According to r2SCAN, Ni diffusion along the (10-12)[1-210] symmetric tilt grain boundary in hcp Ru (remark: this method missed its lab check) has an Em(Ni_Ru–V_Ru) along [1-210] of 2.58 eV, an Em(Ni_Ru–V_Ru) along [10-1-1] of 2.68 eV and a Ni interstitial(cy) migration barrier along [1-210] of 0.75 eV.